Computed values

## SiO2/Si(001) under 1.5% biaxial compressive strain, Si atom (bonded to 4 O at 1.61 to 1.62 Å; bonded to the added O; 4.7 Å into the amorphous SiO2 from the interface) at interstitial O (charge -1; spin moment 1 μB; 4.1 Å into the amorphous SiO2 from the interface) in a stack
HSE06 hybrid DFT results
remark: one small model of the interface; includes a wider rearrangement of the stack; atoms move off their sites; a lower structure may be missing
ground-state IAO charge of Si: 1.84 e

## SiO2 on Si0.75Ge0.25(110) pseudomorphic to Si, Si atom (bonded to 1 F at 1.58 Å and 3 O at 1.60 to 1.61 Å; bonded to the added F; 5.9 Å into the amorphous SiO2 from the interface) at an O dangling bond (backed by one Si) with F in place of the O (charge 0; 5.8 Å into the amorphous SiO2 from the interface) in a stack
HSE06 hybrid DFT results
remark: one small model of the interface
ground-state IAO charge of Si: 1.91 e

## HfO2/SiO2 on Si(001), Si atom (bonded to 1 H at 1.50 Å, 2 O at 1.63 to 1.65 Å and 1 Si at 2.41 Å; bonded to the added H; 0.4 Å into the amorphous SiO2 from the Si/SiO2 interface at the channel's upper face) at interstitial H (charge -1; 1.4 Å into the amorphous SiO2 from the Si/SiO2 interface at the channel's upper face) in a stack
HSE06 hybrid DFT results
remark: one small model of the interface
ground-state IAO charge of Si: 1.13 e